Relaxed structures from a DFT study of C on B's site next to interstitial H in BN (F-43m)

They can include metastable forms, forms that only their symmetry keeps from distorting, and reference structures, such as a clean host or a free molecule. Many lattices were held, and may come from another functional. Learned potentials proposed many of the starting structures, and made any amorphous part.

A supercell with the defect (107 B, 1 C, 1 H and 108 N atoms, charge +1, net moment 1 μB), relaxed in HSE06:
217
Lattice="0 10.8294 0 -10.8294 0 0 0 0 10.8294" pbc="T T T"
B -3.609 0.002 0
B -9.006 1.816 0.006
B -1.811 1.812 0.002
B -7.231 3.591 0.006
B -3.617 3.613 0.003
B -1.829 5.432 0.017
B -7.226 7.225 0.002
B -3.619 7.224 0.003
B -0.017 7.244 0.017
B -9.027 9.032 0.003
B -5.416 9.024 0
B -1.809 9.034 0.003
B -0.057 3.647 0.057
B -9.062 5.472 0.057
N -9.925 0.921 0.89
N -6.318 0.904 0.899
N -2.706 0.906 0.9
N -8.126 2.712 0.905
N -4.517 2.708 0.899
N -0.917 2.717 0.917
N -9.947 4.532 0.929
N -6.336 4.51 0.89
N -2.719 4.518 0.91
N -8.131 6.332 0.917
N -4.522 6.316 0.902
N -0.914 6.329 0.914
N -9.932 8.134 0.91
N -6.321 8.121 0.9
N -2.712 8.127 0.905
N -8.123 9.932 0.899
N -4.513 9.928 0.9
N -0.902 9.937 0.902
B -9.022 0.005 1.803
B -1.805 0.004 1.805
B -7.216 1.801 1.809
B -3.61 1.805 1.803
B -0.003 1.812 1.81
B -9.032 3.617 1.82
B -5.42 3.608 1.803
B -1.819 3.617 1.819
B -7.226 5.417 1.81
B -3.619 5.418 1.809
B -0.017 5.432 1.829
B -9.032 7.234 1.819
B -5.419 7.219 1.805
B -1.813 7.228 1.813
B -7.22 9.025 1.803
B -3.612 9.026 1.805
B -0.004 9.034 1.809
B -5.412 10.827 1.802
N -8.121 0.903 2.704
N -4.509 0.901 2.701
N -0.9 0.906 2.706
N -9.929 2.711 2.711
N -6.318 2.707 2.704
N -2.709 2.709 2.709
N -8.126 4.514 2.711
N -4.518 4.512 2.706
N -0.91 4.518 2.719
N -9.932 6.325 2.719
N -6.321 6.315 2.706
N -2.712 6.319 2.712
N -8.124 8.124 2.709
N -4.514 8.121 2.706
N -0.905 8.127 2.712
N -9.927 9.933 2.706
N -6.316 9.924 2.701
N -2.706 9.929 2.706
B 0 0.001 3.609
B -9.024 1.803 3.61
B -5.407 1.801 3.601
B -1.803 1.805 3.61
B -7.218 3.609 3.61
B -3.608 3.609 3.607
B -0.003 3.613 3.617
B -9.027 5.417 3.617
B -5.416 5.415 3.609
B -1.81 5.418 3.619
B -7.22 7.218 3.61
B -3.612 7.22 3.612
B -0.004 7.224 3.619
B -9.024 9.022 3.607
B -5.413 9.021 3.606
B -1.805 9.026 3.612
B -7.216 10.822 3.601
B -3.606 10.827 3.606
N -9.925 0.901 4.51
N -6.307 0.893 4.497
N -2.702 0.901 4.509
N -8.118 2.703 4.51
N -4.5 2.705 4.5
N -0.9 2.708 4.517
N -9.926 4.511 4.519
N -6.316 4.51 4.51
N -2.706 4.512 4.518
N -8.123 6.314 4.517
N -4.513 6.315 4.513
N -0.902 6.316 4.522
N -9.927 8.12 4.518
N -6.316 8.116 4.509
N -2.706 8.121 4.514
N -8.119 9.915 4.5
N -4.507 9.922 4.507
N -0.9 9.927 4.513
B -10.828 1.801 5.414
B -7.203 1.788 5.388
B -3.601 1.801 5.407
B -9.02 3.606 5.415
B -5.394 3.604 5.393
B -1.803 3.608 5.419
B -10.827 5.412 5.423
B -7.216 5.413 5.414
B -3.609 5.415 5.416
B -9.022 7.217 5.419
B -5.412 7.216 5.412
B -1.805 7.219 5.419
B -7.215 9.016 5.407
B -3.606 9.021 5.412
B 0 9.024 5.416
B -9.019 10.808 5.393
B -5.405 10.82 5.405
B -1.802 10.827 5.412
N -8.108 0.858 6.273
N -4.498 0.893 6.307
N -0.899 0.904 6.318
N -9.912 2.704 6.328
N -6.273 2.693 6.273
N -2.705 2.707 6.318
N -8.119 4.497 6.328
N -4.511 4.51 6.316
N -0.891 4.51 6.336
N -9.925 6.305 6.335
N -6.318 6.314 6.318
N -2.706 6.315 6.321
N -8.121 8.119 6.318
N -4.509 8.116 6.316
N -0.901 8.121 6.321
N -9.925 9.925 6.316
N -6.307 9.912 6.307
N -2.702 9.924 6.316
B -10.828 0 7.216
B -8.993 1.741 7.156
B -5.388 1.788 7.203
B -1.809 1.801 7.216
B -7.157 3.578 7.156
B -3.61 3.609 7.218
B -0.006 3.591 7.231
B -9.006 5.421 7.231
B -5.414 5.413 7.216
B -1.81 5.417 7.226
B -7.216 7.224 7.216
B -3.61 7.218 7.22
B -0.003 7.225 7.226
B -9.024 9.024 7.218
B -5.407 9.016 7.215
B -1.803 9.025 7.22
B -7.203 10.803 7.203
B -3.601 10.822 7.215
N -7.936 2.521 7.935
N -9.912 0.913 8.119
N -6.273 0.858 8.108
N -2.705 0.903 8.121
N -4.511 2.704 8.118
N -0.905 2.712 8.126
N -6.328 4.497 8.119
N -2.711 4.514 8.126
N -8.126 6.319 8.126
N -4.517 6.314 8.123
N -0.917 6.332 8.131
N -9.929 8.126 8.126
N -6.318 8.119 8.121
N -2.709 8.124 8.124
N -8.118 9.925 8.118
N -4.5 9.915 8.119
N -0.9 9.932 8.123
N -9.956 4.541 8.2
H -8.537 3.12 8.534
B -9.02 0 9.02
B -1.803 0.005 9.022
B -7.157 1.742 8.993
B -3.61 1.803 9.024
B -0.006 1.816 9.006
B -5.415 3.606 9.02
B -1.82 3.617 9.032
B -7.231 5.421 9.006
B -3.617 5.417 9.027
B -9.032 7.235 9.032
B -5.419 7.217 9.022
B -1.819 7.234 9.032
B -7.218 9.024 9.024
B -3.608 9.022 9.024
B -0.003 9.032 9.027
B -5.394 10.808 9.019
B -0.057 5.472 9.062
C -9.268 3.853 9.267
N -8.119 0.913 9.912
N -4.511 0.901 9.925
N -0.891 0.921 9.925
N -6.328 2.704 9.912
N -2.711 2.711 9.929
N -4.52 4.511 9.926
N -0.93 4.532 9.947
N -9.947 6.344 9.947
N -6.336 6.305 9.925
N -2.719 6.325 9.932
N -8.126 8.126 9.929
N -4.518 8.12 9.927
N -0.91 8.134 9.932
N -9.926 9.934 9.926
N -6.316 9.925 9.925
N -2.706 9.933 9.927
N -9.956 2.786 9.956
N -8.201 4.541 9.956
B -10.827 0.008 10.827
B -7.216 0 10.828
B -5.414 1.801 10.828
B -5.423 5.412 10.827
